Simulation summary

Sr3Cr2O8 [C2], neutral Sr vacancy (10-fold site), 26-atom cell, from the pure elements
functional: r²SCAN+rVV10
remark: doubtful: it includes the strain energy of another functional's geometry
formation energy: 5.57 eV

tetragonal cadmium zinc sulfide CdZnS2 [P-4m2, no. 115]
functional: PET-OMat-S (machine-learned potential)
volume: 23.0 Å³ per atom